Calculations on the reaction Si-H + HCl → Si-Cl + H2 of one molecule with one Si-H bond in hydrogenated amorphous silicon carbonitride (SiCN:H) with 39% H (modelled as Si36N22C28H54) (at one 1.5 Å bond picked for a low transition state, with the attacked Si bonded to 1 H, 2 N and 1 C, and the leaving H to 1 Si) with r²SCAN+rVV10 (remark: not checked against measurements; the glass is a bond-switching model) yield an energy of the molecule beside the bond before it reacts (relative to the free gas and the empty glass) of 0.30 eV.

Calculations on the reaction Si-O + HBr → Si-Br + H-O of one molecule with one Si-O bond in porous organosilicate glass (SiCOH) with two methyl groups to three Si (modelled as Si27C18O45H54) (at one 1.61 Å bond picked as typical, with the attacked Si bonded to 4 O, and the leaving O to 2 Si at an angle of 143° to the bond) with PBE0-D3(BJ) on r²SCAN+rVV10 geometries (remark: not checked against measurements; the glass is a bond-switching model) yield an energy of the molecule beside the bond before it reacts (relative to the free gas and the empty glass) of -0.41 eV.